Computed values

crystal & system & method & remark & result \\
\hline
m-Hf$_{0.5}$Zr$_{0.5}$O$_2$ (010) slab in vacuum (P21/c, 6 cation layers) & ordered in alternate Hf and Zr planes, 2×1 simulation cell, zero adsorbate coverage & r2SCAN on r2SCAN+rVV10 geometries & not checked against measurements & surface formation energy (mean of both faces) 1.46 J/m²; energy measured from that of the bulk P21/c monoclinic structure 404.6 meV per cation; absolute value of the vacuum-level discontinuity across the film 0.02 eV \\
a-In-Ga-O (cation ratio In:Ga = 3:1) & In atom (neighbours O at 2.12, 2.13, 2.27 and 2.34 Å; H at 1.69 Å; nearest metal In at 3.23 Å; 1.69 Å from the defect) at interstitial H (charge -1; as H on metal; nearest metals In at 1.7 Å, Ga at 2.3 Å, In at 3.0 Å, Ga at 3.2 Å and Ga at 3.2 Å) & r2SCAN ΔSCF & not checked against measurements; a learned potential made the glass; the structure isn't a minimum in HSE06; usually not the lowest form at this charge; includes a lasting rearrangement of the glass; without the cell's charged background, about 0.2 eV higher per unit of positive charge & In 3d chemical shift in binding energy, referenced to the average of all In sites in the defect-free film 0.06 eV \\
thermal ALD of NiSi2 on Si-terminated NiSi2(111) from NiCp(NO), then SiH3N(CH3)2 & doses: 10 Pa for 2 s then 100 Pa for 10 s, with 5 s purges & a mean-field microkinetic model on r2SCAN+rVV10//rev-vdW-DF2 (worse than guessing on published processes) & this model missed its lab check; growth from the precursor alone may be false; the model has no sink for the precursor's carbon, so any that stays limits growth; saturation is unsure, as dense layers rebuild the surface; no growth of NiSi2, with solid SiO2 favoured; that may be false, as this functional puts deposition too far uphill & net Ni deposition per ALD cycle at 300 °C 0.00 atoms/nm²; net Si deposition per ALD cycle at 300 °C 0.00 atoms/nm²; net Ni deposition per ALD cycle at 400 °C 0.0085 atoms/nm²; net Si deposition per ALD cycle at 400 °C 0.017 atoms/nm² \\
the gas-phase reaction WF6 + SiH3NHSiH3 → W(N(SiH3)2)F5 + HF & second reactant: a molecular model of an imide bridge; surface modeled: silicon nitride & r2SCAN-D4//ωB97X-D3(BJ) & not checked against measurements & ΔH$_{rxn}$ at 298 K 50.3 kJ mol⁻¹ \\
rhombohedral molybdenum(IV) sulfide & Y$_\text{Mo}$, μ$_i$ = μ$_i$(pure element) for every species & r2SCAN+rVV10 with HSE06 band edges & not checked against measurements & defect formation energy E^f for a mid-gap Fermi level 0.35 eV; equilibrium charge state for a mid-gap Fermi level -1 e \\
hydrogen interstitial (H_i) in amorphous Ga-Zn oxide with Ga:Zn = 1:1 & number of atoms: 162, sample index: 2 & r2SCAN + transition-state theory & a learned potential made the glass; the activation energy is too high, to judge by measurements & common logarithm of the defect's diffusion coefficient in cm² s⁻¹, charge state +1, 100 °C -16.1; common logarithm of the defect's diffusion coefficient in cm² s⁻¹, charge state +1, 200 °C -12.9; common logarithm of the defect's diffusion coefficient in cm² s⁻¹, charge state +1, 300 °C -10.9; common logarithm of the defect's diffusion coefficient in cm² s⁻¹, charge state +1, 400 °C -9.5 \\
amorphous SiO$_2$ with 4.1 OH/nm² & reaction O-H* + HfCp(OMe)3 → O-Hf(C5H5)(OMe)2* + MeOH (HfCp(OMe)3 = (cyclopentadienyl)trimethoxohafnium) at a full inhibitor layer of (dimethylamino)trimethylsilane (bound by SiMe3(NMe2) + H* → SiC3H9* + C2H7N; 2.8 per nm²), less one molecule per cell,, 1.45 nm² periodic slab model & HSE06-D3(BJ)//r2SCAN+rVV10 & not checked against measurements; one patch of a glass that a learned potential made; the slab has a lower form & transition-state level, with the zero of energy at the separated reactants -0.58 eV; E$_{TS}$ − E$_{IS}$, with the adsorbed state as initial state (IS) 0.19 eV; change in transition-state energy due to the inhibitor (inhibited − uninhibited, most favorable site on each) 0.59 eV; reaction energy to the adsorbed products, relative to the separated reactants -1.17 eV; ΔE$_{rxn}$ (separated reactants → separated products) -0.63 eV \\
gas-phase dissociative electron attachment e⁻ + TaO(OMe) → Ta(OMe)⁻ + O & - & CCSD(T)//ωB97X-D3(BJ) & not checked against measurements & thermochemical reaction threshold ΔE(0 K) 7.87 eV \\
the aqueous reaction H2O + GeH(GeH3)3 → GeH4 + GeH(OH)(GeH3)2 & undissociated molecules at 1 mol/L in pure water, no explicit solvent & DLPNO-CCSD(T)/CBS//B3LYP-D4 plus ωB97M-V/SMD solvation & checked against only a few measurements & ΔG$_{rxn}$ at 25 °C 21.9 kJ mol⁻¹ \\
gaseous MnF4⁻ & quintet, anion of: manganese tetrafluoride & ωB97X-D3(BJ) & - & q$_{Hirshfeld}$(Mn) 0.44 e; charge on each fluorine atom by Hirshfeld partitioning -0.36 e; Hirshfeld spin population on the Mn atom 3.68; Hirshfeld N$_α$ − N$_β$ for each F atom 0.08 \\
zincblende AlN with 33.3% Cr cation substitution & zero pressure, one Al$_{32}$Cr$_{16}$N$_{48}$ SQS & r2SCAN & not checked against measurements; an electronic state is unsure & a lattice parameter 4.411 Å \\
dissociative ionization of gaseous VO(OH)$_2$ to VO(OH)⁺ + OH + 2e⁻ by electron impact & - & ωB97M-V//ωB97X-D3(BJ) & not checked against measurements & thermochemical reaction threshold ΔE(0 K) 12.73 eV \\